compound; system; method; remark; result
low-cristobalite SiO2(101) carrying 4.9 surface-bound Cl per nm²; reaction Cl* + Hf(NEtMe)4 → NEtMe* + HfCl(NEtMe)3 (Hf(NEtMe)4 = tetrakis(ethylmethylamido)hafnium), surface cell area 1.63 nm²; HSE06-D3(BJ)//r2SCAN+rVV10; "not checked against measurements; the gaseous product is hardly bound there"; reaction energy to the adsorbed products, relative to the separated reactants -0.46 eV
a-HfO2 (6.7 OH/nm²); "reaction [C2H3O2]* + HfCp(OMe)3 → OMe* + [C2H3O2]Hf(C5H5)(OMe)2* (HfCp(OMe)3 = (cyclopentadienyl)trimethoxohafnium) at a full inhibitor layer of acetic acid (bound by AcOH + OH* → C2H3O2* + H2O; 6.7 per nm²), less one molecule per cell,, surface cell area 1.19 nm²"; optB88-vdW//r2SCAN+rVV10; "not checked against measurements; a higher saddle may lie on the way; an unconfirmed saddle; one patch of a glass that a learned potential made"; "apparent barrier (transition state vs. separated reactants) 0.19 eV; ΔE‡ (from the adsorbed state) 1.16 eV"